Relaxed structures from a DFT study of perovskite BaZrO3 with 1 Zn for Zr and 1 O vacancy in 8 formula units; lowest arrangement found, stress-free

They can include metastable forms, forms that only their symmetry keeps from distorting, and reference structures, such as a clean host or a free molecule. Many lattices were held, and may come from another functional. Learned potentials proposed many of the starting structures, and made any amorphous part.

A crystal, started in the perovskite structure (Ba8ZnZr7O23), loosely relaxed in PBEsol with the lattice free:
{"group": "Pm", "cell": {"a": 8.306, "b": 8.338, "c": 8.349, "beta": 90.0}, "sites": [["Ba", "2c", 0.0009, 0.2497, 0.5238], ["Ba", "2c", 0.0021, 0.2509, 0.0055], ["Ba", "2c", 0.498, 0.2514, 0.0072], ["Ba", "2c", 0.5021, 0.248, 0.5262], ["O", "1a", 0.0004, 0, 0.7834], ["O", "1a", 0.2402, 0, 0.5098], ["O", "1a", 0.2626, 0, 0.012], ["O", "1a", 0.5014, 0, 0.7629], ["O", "1a", 0.5062, 0, 0.2496], ["O", "1a", 0.7641, 0, 0.5085], ["O", "1a", 0.9957, 0, 0.2275], ["O", "1b", 0.0005, 0.5, 0.2897], ["O", "1b", 0.0024, 0.5, 0.7361], ["O", "1b", 0.2307, 0.5, 0.0121], ["O", "1b", 0.2777, 0.5, 0.5132], ["O", "1b", 0.5002, 0.5, 0.7824], ["O", "1b", 0.5018, 0.5, 0.2379], ["O", "1b", 0.7293, 0.5, 0.5097], ["O", "1b", 0.7779, 0.5, 0.0123], ["O", "2c", 0.2501, 0.2495, 0.2643], ["O", "2c", 0.2506, 0.2511, 0.7582], ["O", "2c", 0.75, 0.2503, 0.7736], ["O", "2c", 0.7506, 0.2448, 0.2386], ["Zn", "1a", 0.7522, 0, 0.7487], ["Zr", "1a", 0.2502, 0, 0.7646], ["Zr", "1a", 0.2502, 0, 0.2593], ["Zr", "1a", 0.7528, 0, 0.2811], ["Zr", "1b", 0.251, 0.5, 0.7623], ["Zr", "1b", 0.2511, 0.5, 0.2654], ["Zr", "1b", 0.7511, 0.5, 0.2589], ["Zr", "1b", 0.7512, 0.5, 0.7651]]}

A crystal, started in the perovskite structure (Ba8ZnZr7O23), loosely relaxed in PBEsol with the lattice free:
{"group": "P4mm", "cell": {"a": 8.321, "c": 8.363}, "sites": [["Ba", "4d", 0.2481, 0.2481, 0.0048], ["Ba", "4d", 0.2503, 0.2503, 0.4859], ["O", "1a", 0, 0, 0.4983], ["O", "1a", 0, 0, 0.9997], ["O", "1b", 0.5, 0.5, 0.5034], ["O", "2c", 0, 0.5, 0.5019], ["O", "2c", 0, 0.5, 0.9997], ["O", "4e", 0, 0.249, 0.2536], ["O", "4e", 0, 0.2507, 0.7476], ["O", "4f", 0.2503, 0.5, 0.2382], ["O", "4f", 0.2553, 0.5, 0.7744], ["Zn", "1b", 0.5, 0.5, 0.2631], ["Zr", "1a", 0, 0, 0.2489], ["Zr", "1a", 0, 0, 0.7461], ["Zr", "1b", 0.5, 0.5, 0.7308], ["Zr", "2c", 0, 0.5, 0.2467], ["Zr", "2c", 0, 0.5, 0.7525]]}

A crystal, started in the perovskite structure (Ba8ZnZr7O23), relaxed in PBEsol with the lattice free:
{"group": "Cm", "cell": {"a": 11.775, "b": 11.763, "c": 8.348, "beta": 90.0}, "sites": [["Ba", "2a", 0.4936, 0.5, 0.5155], ["Ba", "2a", 0.4963, 0, 0.9933], ["Ba", "2a", 0.4967, 0, 0.5115], ["Ba", "2a", 0.4983, 0.5, 0.9959], ["Ba", "4b", 0.2465, 0.2505, 0.5132], ["Ba", "4b", 0.2466, 0.248, 0.9948], ["O", "2a", 0.2274, 0, 0.5016], ["O", "2a", 0.2382, 0.5, 0.4968], ["O", "2a", 0.2612, 0, 0.0004], ["O", "4b", 0.0077, 0.2454, 0.4981], ["O", "4b", 0.1214, 0.1258, 0.2333], ["O", "4b", 0.1217, 0.3748, 0.7683], ["O", "4b", 0.1219, 0.1247, 0.7639], ["O", "4b", 0.124, 0.3775, 0.2199], ["O", "4b", 0.3689, 0.3778, 0.2337], ["O", "4b", 0.3707, 0.1243, 0.7302], ["O", "4b", 0.3716, 0.1252, 0.2714], ["O", "4b", 0.3716, 0.3754, 0.7552], ["O", "4b", 0.4829, 0.2437, 0.0005], ["Zn", "2a", 0.2455, 0.5, 0.737], ["Zr", "2a", 0.2452, 0.5, 0.2694], ["Zr", "2a", 0.2463, 0, 0.2537], ["Zr", "2a", 0.2463, 0, 0.7507], ["Zr", "4b", 0.4964, 0.2496, 0.7532], ["Zr", "4b", 0.4965, 0.2498, 0.2474]]}

A crystal, started in the perovskite structure (Ba8ZnZr7O23), relaxed in r2SCAN+rVV10 with the lattice free:
{"group": "Cm", "cell": {"a": 11.809, "b": 11.808, "c": 8.385, "beta": 90.0}, "sites": [["Ba", "2a", 0.0005, 0, 0.0058], ["Ba", "2a", 0.0015, 0.5, 0.4876], ["Ba", "2a", 0.0029, 0, 0.4877], ["Ba", "2a", 0.004, 0.5, 0.0057], ["Ba", "4b", 0.2522, 0.2493, 0.4876], ["Ba", "4b", 0.2522, 0.2518, 0.0057], ["O", "2a", 0.2515, 0.5, 0.4985], ["O", "2a", 0.2519, 0, 0.503], ["O", "2a", 0.2528, 0.5, 0.9997], ["O", "4b", 0.0017, 0.2498, 0.9995], ["O", "4b", 0.0026, 0.2502, 0.5018], ["O", "4b", 0.1269, 0.3746, 0.7482], ["O", "4b", 0.1274, 0.1248, 0.238], ["O", "4b", 0.1277, 0.3755, 0.2521], ["O", "4b", 0.1299, 0.1223, 0.7722], ["O", "4b", 0.3746, 0.1223, 0.7717], ["O", "4b", 0.3767, 0.3755, 0.2534], ["O", "4b", 0.377, 0.1248, 0.2386], ["O", "4b", 0.3776, 0.3747, 0.7468], ["Zn", "2a", 0.2522, 0, 0.263], ["Zr", "2a", 0.2522, 0, 0.7301], ["Zr", "2a", 0.2522, 0.5, 0.2496], ["Zr", "2a", 0.2522, 0.5, 0.7468], ["Zr", "4b", 0.0022, 0.25, 0.247], ["Zr", "4b", 0.0022, 0.25, 0.7527]]}

A crystal, started in the perovskite structure (Ba8ZnZr7O23), relaxed in LDA with the lattice free:
{"group": "Cm", "cell": {"a": 11.684, "b": 11.665, "c": 8.276, "beta": 90.0}, "sites": [["Ba", "2a", 0.0033, 0, 0.0072], ["Ba", "2a", 0.0035, 0, 0.4888], ["Ba", "2a", 0.0039, 0.5, 0.0043], ["Ba", "2a", 0.499, 0, 0.4846], ["Ba", "4b", 0.2528, 0.2493, 0.4871], ["Ba", "4b", 0.2529, 0.2517, 0.0055], ["O", "2a", 0.23, 0.5, 0.4983], ["O", "2a", 0.2439, 0, 0.5021], ["O", "2a", 0.2706, 0.5, 0.9994], ["O", "4b", 0.0159, 0.2559, 0.5017], ["O", "4b", 0.1278, 0.3741, 0.7701], ["O", "4b", 0.1282, 0.3752, 0.2327], ["O", "4b", 0.1285, 0.1248, 0.2311], ["O", "4b", 0.1303, 0.1226, 0.7812], ["O", "4b", 0.3754, 0.1223, 0.7659], ["O", "4b", 0.377, 0.3757, 0.2732], ["O", "4b", 0.3776, 0.1242, 0.2452], ["O", "4b", 0.3779, 0.3748, 0.7241], ["O", "4b", 0.4868, 0.258, 0.9996], ["Zn", "2a", 0.2517, 0, 0.2629], ["Zr", "2a", 0.2514, 0, 0.7307], ["Zr", "2a", 0.2526, 0.5, 0.7463], ["Zr", "2a", 0.2526, 0.5, 0.2494], ["Zr", "4b", 0.0028, 0.2496, 0.2469], ["Zr", "4b", 0.0028, 0.2497, 0.7525]]}
